First-principles data

| compound | symmetry | method | volume [Å³ per atom] |
|---|---|---|---|
| monoclinic ScCr5 | C2/m | r2SCAN | 13 |